First-principles data

crystal & symmetry & system & functional & result & measured \\
\hline
ordered Ba$_{0.25}$Sr$_{0.75}$S & P4/mmm & - & DFT-LDA & elastic modulus C$_{13}$ 18.83 GPa; elastic modulus C$_{33}$ 130.3 GPa; elastic modulus C$_{44}$ 23.73 GPa; Hill-averaged Poisson ratio 0.250; longitudinal sound velocity v$_{l}$ (polycrystalline) 4.987 km s⁻¹; polycrystalline shear wave velocity 2.879 km s⁻¹ & - \\
ZnSiAs2 & I-42d & on the lattice of ZnSiP2 & DFT (PBEsol) & theoretical energy gap 0.71 eV & unstrained ZnSiAs2 (I-42d): band gap = 1.74 eV \\
Ti$_{2}$Pt$_{2}$GePb & R3m & - & DFT-LDA & elastic modulus C$_{13}$ 113.7 GPa; elastic modulus C$_{33}$ 243.4 GPa; elastic modulus C$_{44}$ 52.94 GPa; Hill-averaged Poisson ratio 0.341; longitudinal sound velocity v$_{l}$ (polycrystalline) 4.501 km s⁻¹; polycrystalline shear wave velocity 2.213 km s⁻¹ & - \\
YLaSi$_{2}$ & Amm2 & - & DFT-LDA & heat of formation -0.80 eV per atom & - \\